amorphous Ga-Zn oxide (Ga:Zn = 5:1), O vacancy (charge +1; the missing O was bonded to 2 Ga and 2 Zn; nearest metals Ga at 1.8 Å, Zn at 2.0 Å, Zn at 2.2 Å, Ga at 2.3 Å and Ga at 3.2 Å) by HSE06 on r²SCAN geometries (remark: not checked against measurements; a learned potential made the glass; this form is never the stable one in HSE06) -> overall ESR hyperfine broadening from In, Ga and H nuclei (standard deviation σ) 104.2 mT, standard deviation of the full EPR spectrum due to In, Ga and H hyperfine splittings excluding the largest-contributing nucleus 5.3 mT, spin participation number divided by the number of atoms in the cell (N ≈ 170) 0.032